Computed values

According to r2SCAN+SOC, the (001) surface plane of Au6Ag5Ge [Immm, #71] (12.2 Å film) (remark: doubtful: the k-mesh, or the interpolation on it, may be too coarse) has a density of states within about 0.2 eV of the Fermi level of 0.252 states/eV per atom.

At the r2SCAN+D4 level, the (100) surface of CdZn2SSe2 [I-4m2] (8.0 Å film) shows a theoretical smallest direct gap of 2.064 eV.

According to r2SCAN+rVV10, the (100) surface plane of Ru2NiCuAl4 [I4mm, #107] (4.0 Å film) has a work function of 4.86 eV.

According to EV93, the (10-10) surface plane of SrCu2Sn [P6_3/mmc, #194] (7.6 Å film) (remark: doubtful) has a density of states within about 0.2 eV of the Fermi level of 0.584 states/eV per atom.

According to PBEsol+DMFT, the (100) surface plane of HfCo2B2 [I4/mmm, #139] (3.4 Å film) has a largest lasting moment of a d shell in the paramagnet of 0.241 μB, a largest instantaneous moment of a d shell of 1.449 μB and a mass enhancement of the quasiparticles of 1.244.

According to vdW-DF3-opt2, hafnium replacing tantalum (site 1 of 2) in ordered TaW0.5Mo0.5C2 [P3m1, #156] (1 in 8) has a density of states within about 0.4 eV of the Fermi level of 0.508 states/eV per atom.

According to HSE12s, the (11-20) surface plane of NaRhS2 [P-3m1, #164] (7.2 Å film) has an electron affinity of 3.96 eV.

According to optPBE-vdW, the (110) surface plane of YSc2Ni3 [P4/mmm, #123] (9.0 Å film) (remark: doubtful: it includes the strain energy of another functional's geometry) has a surface energy of 1.27 J/m².

At the HSE06 hybrid DFT level, GaAl2P2Sb [Imm2, #44] shows a theoretical widest gap near the Fermi level of 1.460 eV and a theoretical gap between filled and empty levels of 1.460 eV.

According to SOGGA11, a neutral magnesium vacancy in ordered CaMg0.5Zn1.5 [P6_3/mmc, #194] (36-atom cell, from the pure elements) (remark: doubtful: it includes the strain energy of another functional's geometry) has a formation energy of 0.80 eV.

At the r2SCAN+rVV10 level, the (100) surface plane of Al2MnWO8 [Cmmm, #65] (9.3 Å film) (remark: doubtful: the cell isn't fully relaxed) shows a work function of 7.02 eV.

According to r2SCAN meta-GGA, the (100) surface plane of RuCo2Ni3Al6 [P2/m, #10] (12.1 Å film) (remark: doubtful) has a work function of 4.81 eV.

At the HSE06 hybrid DFT level, the (11-20) surface of Ba6Pd2Zn [P-31m] (11.8 Å film) (remark: doubtful: it includes the strain energy of another functional's geometry) shows a surface energy of 0.44 J/m².

At the optPBE-vdW level, a neutral silver vacancy in Pd5Ag2Bi [C2/m, #12] (32-atom cell) shows a density of states within about 0.4 eV of the Fermi level of 0.438 states/eV per atom.

According to r2SCAN meta-GGA, ordered Ir4Mg2.5Cd0.5Si [Amm2, #38] has a formation energy of -0.44 eV per atom.

According to r2SCAN+SOC, the (001) surface of Sc2W2C3 [C2/m] (10.3 Å film) has a density of states within about 0.2 eV of the Fermi level of 0.541 states/eV per atom.

At the DFT (PBEsol) level, a neutral native yttrium interstitial in Ba3YNb2O9 [P-3m1, #164] (30-atom cell, from the pure elements) shows a formation energy of 4.46 eV.

At the HSE12 level, a (001) film of TaNb2 (about 10 Å thick, with V for the outermost Nb) shows a density of states within about 0.2 eV of the Fermi level of 0.686 states/eV per atom.

At the HSE12s level, a neutral interstitial hydrogen atom in antiperovskite Co3PdN (35-atom cell) (remark: doubtful: the cells may be in different spin or electronic states, so their differences needn't come from the stated change) shows a net spin moment of the cell of 44.11 μB and a largest spin moment on one atom of 2.270 μB.

According to PBEsol+DMFT, L12 TiAl3 [Pm-3m] has a largest lasting moment of a d shell in the paramagnet of 0.157 μB, a largest instantaneous moment of a d shell of 1.656 μB and a mass enhancement of the quasiparticles of 1.130.

According to TPSS, CaAl2O4 [P2_1/m, #11] has a theoretical widest gap near the Fermi level of 5.418 eV and a theoretical gap between filled and empty levels of 5.418 eV.

At the r2SCAN meta-GGA level, Pd7Sn7Pb [Pm] shows a formation energy of -0.41 eV per atom.

According to DFT (PBEsol), ordered ScHf0.5Zr1.5Al3 [Imm2, #44] has a volume of 18.7 Å³ per atom.

According to r2SCAN+SOC, germanium replacing platinum (next to 11 Pt and 1 Ti) in TiPt8 [I4/mmm, #139] (2.5% Ge) has a density of states within about 0.4 eV of the Fermi level of 0.772 states/eV per atom.